Calculated properties

crystal	symmetry	case	theory	remark	result
InGaTe₂	No. 23	-1% biaxial strain in the (010) plane	DFT-PBEsol	-	strain energy per atom 1.194 meV/atom; avg. in-plane stress (+ = tension) -0.640 GPa
HfTa₂Nb₂C₅	No. 8	+1.6% biaxial strain in the (001) plane, other dimensions held	DFT-PBEsol	doubtful	strain energy per atom 13.67 meV/atom
ZrGeSi₂O₈	No. 5	-1.5% biaxial strain in the (100) plane	DFT-PBEsol	-	strain energy per atom 1.048 meV/atom; avg. in-plane stress (+ = tension) -0.344 GPa
YScAlN3	P3m1	+1.2% uniaxial strain along [1-100]	PET-OMAD-S (machine-learned potential)	-	strain energy per atom 1.364 meV/atom; σ (uniaxial, tension positive) 3.159 GPa
Ga₅As₂Sb₃	No. 160	+3% uniaxial strain along [0001]	DFT-PBE	-	strain energy per atom 6.895 meV/atom; σ (uniaxial, tension positive) 2.738 GPa
Ge4TeSe3	R3m	+2.4% uniaxial strain along [0001]	DFT-PBEsol	doubtful	strain energy per atom 1.632 meV/atom
La5YO9	P3m1	+2.25% shear strain between [0001] and [1-100]	DFT-PBE	-	strain energy per atom 1.503 meV/atom; shear stress σs 1.341 GPa
LaYO₃	No. 156	+3% biaxial strain in the (10-10) plane	DFT-PBE	-	strain energy per atom 5.088 meV/atom; avg. in-plane stress (+ = tension) 1.847 GPa
Sr₄MoFe₃O₁₂	No. 123	+3% uniaxial strain along [100]	DFT-PBEsol	doubtful	strain energy per atom 6.530 meV/atom
B2 NiAl	Pm-3m	-1% uniaxial strain along [111]	PET-OMAD-S (machine-learned potential)	-	strain energy per atom 1.051 meV/atom; σ (uniaxial, tension positive) -2.895 GPa
RuCo₅Ni	No. 8	-1.2% uniaxial strain along [010]	PET-OMat-S (machine-learned potential)	-	strain energy per atom 1.301 meV/atom; σ (uniaxial, tension positive) -3.175 GPa
wurtzite AlSb	P63mc	-0.5% biaxial strain in the (11-20) plane	r2SCAN+D4	-	strain energy per atom 0.565 meV/atom; avg. in-plane stress (+ = tension) -0.601 GPa